CsCl-type ThTe(110)/cubic GaSb(110) interface
functional: r2SCAN+rVV10 with HSE06 band edges
remark: this method failed a lab check: a barrier's change between two metals on one substrate
electron Schottky barrier: 0.80 eV
hole Schottky barrier: -0.18 eV

Mg/Cd<sub>2</sub>SeTe(110) stack
functional: r2SCAN with HSE06 band edges
remark: this method failed a lab check: a barrier's change between two contacts on one III–V crystal; this method failed a lab check: a barrier's change between two nitrides or other such compounds on Si or Ge
electron Schottky barrier: -0.37 eV
hole Schottky barrier: 1.47 eV

cubic LaMg(110)/cubic BP(110) interface
functional: r2SCAN+rVV10 with HSE06 band edges
remark: this method failed a lab check: a barrier's change between two metals on one substrate
electron Schottky barrier: 1.31 eV
hole Schottky barrier: 0.64 eV

Pb(111)/Ta<sub>2</sub>O<sub>5</sub>(111) (B-type pentoxide type) interface
functional: r2SCAN+rVV10 with HSE06 band edges
electron Schottky barrier: 0.85 eV

Co(0001)/HfSiO<sub>4</sub>(100) (zircon type) interface
functional: r2SCAN+rVV10 with HSE06 band edges
electron Schottky barrier: 2.69 eV

hexagonal BaAg<sub>5</sub>(10-10)/cubic GaSb(110) interface
functional: r2SCAN+rVV10 with HSE06 band edges
remark: this method failed a lab check: a barrier's change between two metals on one substrate
electron Schottky barrier: 0.58 eV
hole Schottky barrier: 0.03 eV

Au/ZnSe(110) stack
functional: r2SCAN with HSE06 band edges
remark: this method failed a lab check: a barrier's change between two contacts on one III–V crystal; this method failed a lab check: a barrier's change between two nitrides or other such compounds on Si or Ge
electron Schottky barrier: 1.13 eV
hole Schottky barrier: 1.17 eV
measured: Au on ZnSe: Schottky barrier for electrons = 1.36 eV (300 K, n-type), Schottky barrier for holes = 1.34 eV (interface Fermi level relative to valence band maximum)

ZrGe2 on GaN(000-1)
functional: r2SCAN with HSE06 band edges
remark: this method failed its lab check
electron Schottky barrier: 1.32 eV
hole Schottky barrier: 1.83 eV